DFT results

[GGA-PBEsol] PtAu (P-6m2), (11-20) surface, 12.5 Å film: vacuum work function = 5.28 eV
[GGA-PBE] In₂AlP₂As (P3m1): lattice constant a = 4.149 Å, c = 10.20 Å, crystallographic density Dx = 4.300 g/cc, mean NN distance = 2.497 Å, separation of the closest pair of atoms = 2.376 Å
[r²SCAN] NaYS₂ (sodium yttrium sulfide) (R3̄m), neutral Na-on-Y antisite (Na(Y)), 28 atoms/cell (remark: doubtful: the moment doesn't fit the electron count, so bands are partly filled on this k-mesh): net μ_spin per cell = 1.537 μB, maximum local spin moment = 0.111 μB
[r2SCAN+rVV10] CsTlSnCl₆ (F4̄3m): mixing energy relative to Tl₂SnCl₆ and Cs₂SnCl₆ in the Fm3̄m structure = 5.821 meV/atom
[rev-vdW-DF2] 4Ha-niobium diselenide, isolated sheet, 2L: density of electronic states g(E) within roughly 0.2 eV on either side of the Fermi level = 0.864 states/eV per atom
[GGA-PBE] SnPbSi₆(112̄0) surface (R3m), 8.2-Å-thick slab: specific surface energy = 0.68 J/m²
[PBE+D3(BJ)] wurtzite gallium phosphide(101̄0) surface, 10.1-Å-thick slab (remark: doubtful: it includes the strain energy of another functional's geometry): specific surface energy = 0.89 J/m²; vs experiment: GaP (zinc-blende, F-43m): surface energy 1.9 J/m² ((110) face)
[DFT-LDA] TaTe2 (P63mc), sheet, 4 layers: vacuum work function = 5.24 eV